formula & symmetry & method & remark & formation energy [eV per atom] & experimental value \\
\hline
TaSi2C3 & P3m1 & r²SCAN & doubtful: it includes the strain energy of another functional's geometry & -0.17 & - \\
PbGe2WO8 & Cmm2 & LDA & doubtful: it includes the strain energy of another functional's geometry & -1.84 & - \\
beta-SbO2 & C2/c & SevenNet-l3i5 (machine-learned potential) & - & -1.37 & Sb2O4 (cervantite, Pna21): formation enthalpy -907.5 kJ/mol, or -1.568 eV/atom (298.15 K) \\
Ga2SeS & P3m1 & PBEsol+D3 & doubtful: it includes the strain energy of another functional's geometry & -0.64 & - \\